{"formula": "supported ruthenium cluster of 4 atoms on uncovered CoSi2(111) (Si-Co-Si trilayer-terminated)", "case": "most favorable adsorption geometry found, cluster unreacted with the surface", "xc": "RPBE", "remark": "the same calculation in r2SCAN+rVV10 missed its lab check; rests on an intact structure that is metastable against reacting with the surface; the flat form isn't level", "energy required to detach a single atom from the cluster onto the bare surface as an isolated adatom [eV]": 0.10}